{"compound": "HfPtS4", "space_group": "P2/m", "method": "MACE-MPA-0+D3(BJ) (machine-learned potential)", "bulk modulus [GPa]": 50}
{"compound": "ordered Mg0.8Zn0.2O", "space_group": "I4/m", "method": "SevenNet-l3i5 (machine-learned potential)", "bulk modulus [GPa]": 150}
{"compound": "Sr2ZrSnO6", "space_group": "C2/m", "method": "rigid-ion Morse (force field)", "bulk modulus [GPa]": 156}
{"compound": "Si3Ge2Sn", "space_group": "P3m1", "method": "PET-OMat-S (machine-learned potential)", "bulk modulus [GPa]": 63}
{"compound": "In3Al2GaAs3Sb3", "space_group": "Cm", "method": "PET-MAD-S 1.6 (machine-learned potential)", "bulk modulus [GPa]": 52}
{"compound": "HfZrSiGeO8", "space_group": "I-4m2", "method": "DFT (LDA)", "bulk modulus [GPa]": 233}
{"compound": "TaV4WC6", "space_group": "P-6", "method": "PET-OMat-S (machine-learned potential)", "bulk modulus [GPa]": 314}
{"compound": "In3Ga2P3As2", "space_group": "Imm2", "method": "DFT (PBE)", "bulk modulus [GPa]": 60}
{"compound": "Bi2Sb2STe5", "space_group": "Pm", "method": "MACE-MPA-0+D3(BJ) (machine-learned potential)", "bulk modulus [GPa]": 33}
{"compound": "SnPt2S6", "space_group": "C2/m", "method": "PET-OMAD-S+D3(BJ) (machine-learned potential)", "remark": "doubtful: it relaxed to a cell whose proportions differ from the given one's by over 8%", "bulk modulus [GPa]": 52}
{"compound": "InGaAlP3", "space_group": "Cm", "method": "SevenNet-0+D3(BJ) (machine-learned potential)", "bulk modulus [GPa]": 81}
{"compound": "TaNb4VN6", "space_group": "Amm2", "method": "PET-OMAD-S (machine-learned potential)", "bulk modulus [GPa]": 300}
{"compound": "SnSi7Ge7C", "space_group": "R3m", "method": "MACE-MPA-0 (machine-learned potential)", "bulk modulus [GPa]": 65}
{"compound": "Zn2PI", "space_group": "P3m1", "method": "DFT (PBEsol)", "bulk modulus [GPa]": 33}
{"compound": "ordered Mg0.25Zn0.75Cl2", "space_group": "P1", "method": "SevenNet-l3i5 (machine-learned potential)", "bulk modulus [GPa]": 5}
{"compound": "Ba2Sn2HfZr3O12", "space_group": "Cm", "method": "MACE-MPA-0+D3(BJ) (machine-learned potential)", "bulk modulus [GPa]": 143}
{"compound": "Hg2ZnTeS2", "space_group": "Imm2", "method": "PET-MAD-S 1.6 (machine-learned potential)", "bulk modulus [GPa]": 52}
{"compound": "CoCu", "space_group": "P-6m2", "method": "PET-OMat-S (machine-learned potential)", "bulk modulus [GPa]": 171}
{"compound": "Al5PAs3Sb", "space_group": "Cm", "method": "DFT (PBEsol)", "bulk modulus [GPa]": 70}
{"compound": "PtNi6", "space_group": "C2/m", "method": "MEAM (force field)", "bulk modulus [GPa]": 198}
{"compound": "TaNbCN", "space_group": "P-6", "method": "DFT (PBEsol)", "bulk modulus [GPa]": 292}
{"compound": "InAlGa2O6", "space_group": "R3", "method": "MACE-MPA-0 (machine-learned potential)", "bulk modulus [GPa]": 184}
{"compound": "Zn4S3O", "space_group": "P-43m", "method": "DFT (PBE)", "bulk modulus [GPa]": 80}
{"compound": "Pt4Bi5P3", "space_group": "R3", "method": "PET-OMat-S (machine-learned potential)", "bulk modulus [GPa]": 103}